Calculated properties

| Compound | Case | Method | Remark | Result |
|---|---|---|---|---|
| gaseous Hf(SiCl3)(NMe2)2 | name: bis(dimethylamido)(trichlorosilyl)hafnium | ωB97M-V//ωB97X-D3(BJ) | not checked against measurements; a ground state's spin is unsure | EA_adiab 1.04 eV |
| gaseous NbO | name: niobium monoxide | r2SCAN-D4//ωB97X-D3(BJ) | - | EA_adiab 0.87 eV |
| gaseous Mo(NtBu) | name: (tert-butylimido)molybdenum | PBE0-D3(BJ)//ωB97X-D3(BJ) | not checked against measurements; a ground state's spin is unsure; this method's vertical and adiabatic electronic energies are in an impossible order, so at least one is poor | EA_adiab 0.86 eV |
| gaseous MnH(CO)4 | name: tetracarbonylhydridomanganese | ωB97M-V//ωB97X-D3(BJ) | not checked against measurements; unsure, as CCSD(T) disagrees | EA_adiab 1.95 eV |
| gaseous Hf(NHMe)(NMe2)3 | name: tris(dimethylamido)(methylamido)hafnium | PBE0-D3(BJ)//ωB97X-D3(BJ) | not checked against measurements; the ion is at best metastable | EA_adiab -0.67 eV; anion VDE 0.35 eV |
| gaseous ScCl(NEt2) | name: chloro(diethylamido)scandium | ωB97M-V//ωB97X-D3(BJ) | not checked against measurements | AEA with rearrangement upon electron attachment 0.85 eV |
| gaseous WOCl3(NCMe) | name: (acetonitrile)trichlorooxotungsten | ωB97M-V//ωB97X-D3(BJ) | not checked against measurements | AEA with rearrangement upon electron attachment 2.53 eV |
| gaseous Ni(CO)4 | name: tetracarbonylnickel | ωB97M-V//ωB97X-D3(BJ) | the ion is at best metastable | EA_adiab -0.07 eV |